When a surface N atom (bonded to 2 H, and to C of the adsorbate; accepting an H bond from O; 0.3 Å below the adsorbate-free surface's top heavy atom) beside reacted MeCHO (turned into C2H6NO (with NH2 from the slab, on Si)) on amorphous Si2N2O with 1.7 NH2, 3.4 OH and 3.4 NH per nm² (adsorption density 0.85 nm⁻²) is calculated with r²SCAN+rVV10 (remark: one small patch, and a learned potential made the glass; the surface is metastable, as it has a lower form; other products may be lower), the shortest bond length N-H is 1.01 Å, the longest bond length N-H is 1.02 Å, the bond length N-C (to the adsorbate) is 1.45 Å and the hydrogen-bond length from H to its acceptor (accepted from O) is 1.74 Å.
We ran r²SCAN+rVV10 on rescaled r²SCAN geometries on hydrogen trapped by the titanium vacancy in TiSi$_2$ (titanium disilicide) (space group Cmcm) (remark: not checked against measurements) and found that its log10 of the vacancies per host atom needed to trap half of the H (100 °C) is -5.2, its log10 of the vacancies per host atom needed to trap half of the H (400 °C) is -2.9 and its log10 of the vacancies per host atom needed to trap half of the H (800 °C) is -1.8.
We ran PBEsol ΔSCF on r²SCAN+rVV10 geometries on a surface Rh atom (bonded to 9 Rh, and to Cl and Si of the adsorbate; 0.1 Å above the adsorbate-free surface's top heavy atom) beside reacted SiH2Cl2 (split into Cl2Si (on Rh) and 2 × H (on Rh)) on bare Rh(111) surface (adsorption density 1.01 nm⁻²) (remark: its lab check passed, but had no case like this; other products may be lower) and found that its core-level Rh 3d5/2 binding energy (from the Fermi level, calibrated to one measured line) is 306.94 eV and its core-level Rh 3d5/2 binding-energy shift (relative to the substrate's own line) is -0.28 eV.
When SiF4 adsorbed on Si(100)-(2×1), with one F on each dimer atom (coverage 0.85 per nm², intact) is calculated with r²SCAN+rVV10 (remark: not checked against measurements), the adsorption energy (negative if bound) is -0.42 eV.
When La-doped rutile TiO$_2$ with 2 La replacing Ti and 2 interstitial Li per 8 formula units (lowest arrangement found, stress-free, space group Ima2, the ideal rutile cell's axes a ≤ b, single domain at 0 K and fixed strain) is calculated with DFT (PBEsol) (remark: the same calculation in r2SCAN+rVV10 missed its lab check; undoped rutile TiO2 comes out much too soft), the permittivity between fields of ±1 MV/cm (along b) is 33.9, the polarization induced by 1 MV/cm (along b) is 2.91 μC/cm² and the energy density stored at 1 MV/cm (along b) is 1.45 J/cm³.
When the ligand transfer F* + Si(CH3)3(NMe2) → NMe2* + SiF(CH3)3, which hands NMe2 to a top Zn atom (originally bonded to 4 F and 1 O) on fluorinated wurtzite ZnO(10-10), with 11.9 F per nm² (1.34 nm² cell) is calculated with HSE06-D3(BJ)//r²SCAN+rVV10 (remark: not checked against measurements; the surface is metastable, as it has a lower form), the adsorption energy before reaction (negative if bound) is -1.54 eV, the reaction energy (from the separated reactants to the separated products) is -1.00 eV and the reaction energy (from the separated reactants to the separated products, in the surface's lowest form found) is -0.96 eV.
When an ordered monolayer of the alcohol C12H26O (R-OH → RO* + H*, R = dodecyl, H* on a surface anion) on WO$_3$(001) (monoclinic, clean surface) (coverage 3.69 molecules nm⁻², 2 per surface cell) is calculated with r²SCAN+rVV10 on rev-vdW-DF2 geometries (remark: not checked against measurements; protons moved, so the layer isn't quite the equation's product), the reaction energy per molecule (from the uncoated surface and the gas, negative if favourable) is -2.28 eV.
We ran RPBE on a single Ir atom adsorbed at the B step edge (triangular microfacet) of Ru(0001) and found that its energy at the step's foot relative to the terrace is -0.614 eV.
When wurtzite AlN with Sc on 50% of the cation sites (stress-free, one quasi-random Al24Sc24N48 cell, lowest unconstrained path found for polarization reversal in 48 formula units) is calculated with HSE06 on r²SCAN+rVV10 geometries (remark: the saddle is unconfirmed), the computed band gap (at the transition state) is 2.27 eV.
We ran B2GP-PLYP-D3(BJ)//ωB97X-D3(BJ) on the gas-phase dissociation SnCl3(acac) → SnCl3 + acac (acac: acetylacetonato) (remark: not checked against measurements) and found that its bond dissociation energy at 0 K is 3.22 eV.
We ran B3LYP-D4/C-PCM with 12 explicit outer waters on aqueous [Ca(OH)2(H2O)5] (pentagonal bipyramidal, singlet) and found that its mean bond length from Ca to hydroxide is 2.383 Å, its mean bond length from Ca to water is 2.502 Å, its number of hydrogen bonds donated to the outer waters is 9 and its number of hydrogen bonds accepted from the outer waters is 6.
When a freestanding 1.84-nm-thick (110)-oriented thin film of CuAl$_2$ (copper dialuminide) (space group I4/mcm) (17-atomic-layer slab with two Al-terminated surfaces, each cleaved 1.35 Å above the underlying Al layer) is calculated with PBEsol on rescaled r²SCAN geometries (remark: this method missed its lab check on elements' work functions), the work function is 4.44 eV.